Calculated properties

HSE06 gives a rhenium-for-gallium substitution (Re_Ga) in GaAl7N8 in Cm, monoclinic (atomically ordered alloy) (remark: spin-orbit coupling matters here, and is left out; less sure for a partly filled d or f shell; the host's gap may be too narrow) a (1−/0) thermodynamic transition level above the valence band edge of 4.23 eV and a (1−/0) thermodynamic transition level below the conduction band edge of 1.00 eV.
dielectric-dependent range-separated hybrid r2SCAN gives S on Sb's site in free-standing monolayer antimonene (buckled honeycomb) (remark: such values missed their lab check) a (0/1+) thermodynamic transition level above the valence band edge of 0.87 eV, a (0/1+) thermodynamic transition level below the conduction band edge of 1.66 eV, a charge-state transition energy E(+1/0) on the absolute vacuum scale of -4.76 eV, a (1−/0) thermodynamic transition level above the valence band edge of 1.89 eV, a (1−/0) thermodynamic transition level below the conduction band edge of 0.64 eV and a charge-state transition energy E(0/-1) on the absolute vacuum scale of -3.74 eV.